Crystal, System, Functional, Remark, Zinc-67 quadrupolar coupling C_Q [MHz]
a-InGaZnO4 (cooling rate 270 K/ps), "Zn atom (bonded to 5 O at 1.98 to 2.33 Å), melt-quench model no. 6, without defects", LAK on r2SCAN geometries, such values missed their lab check; a learned potential made the glass, 34.3